{"formula": "MgAg2TeSe4 (110) surface", "sg": "Imma", "case": "film thickness 5.6 Å", "xc": "HSE06", "electron affinity [eV]": 4.39}
{"formula": "NaHg11S12", "sg": "C2", "xc": "r2SCAN+rVV10", "a-axis lattice constant [Å]": 14.13, "b [Å]": 8.168, "c-axis length [Å]": 9.629}
{"formula": "CoPdNi", "sg": "C2/m", "xc": "r2SCAN", "a-axis lattice constant [Å]": 11.07, "b [Å]": 2.605, "c-axis length [Å]": 5.238, "crystallographic density Dx [g cm⁻³]": 10.15, "average nearest-neighbor distance ⟨dNN⟩ [Å]": 2.447, "β (conventional cell) [deg]": 104.0}
{"formula": "CuIrGeS4", "sg": "Imma", "xc": "r2SCAN", "calculated largest energy gap near the Fermi level [eV]": 0.760, "calculated energy gap between occupied and unoccupied states [eV]": 0.760}